According to r2SCAN on HSE06 geometries, Al on Si's site next to a vacancy of Si in diamond cubic Si in Fd-3m (charge -1, spin 1, about D3d symmetry, nucleus: Al with 6 Si at 2.74 to 2.76 Å, part of the defect, 2.74 Å from the atom with the most spin) (remark: the ground state is unsure) has an e²qQ/h of ²⁷Al of 1.92 MHz and an integrated spin magnetization in the atom's Voronoi volume of 0.007 electrons.